Simulation summary

Formula & Symmetry & Theory & Remark & Result \\
\hline
ordered GaP$_{0.8}$As$_{0.2}$ & R3m, rhombohedral & DFT-r2SCAN & - & V/N 20.7 Å3/atom \\
LaYO$_{3}$ & R$\bar{3}$, rhombohedral & DFT-PBEsol & - & maximum zone-centre vibrational frequency of the computational cell 546.9 cm⁻¹ \\
TaMoN$_{2}$ & Pmm2, orthorhombic & PBEsol+DMFT & - & calculated band gap E$_{g}$ 0.00 eV \\
MoPd$_{2}$ & I4/mmm, tetragonal & SCAN & doubtful: it includes the strain energy of another functional's geometry & E$_{form}$ 0.06 eV per atom \\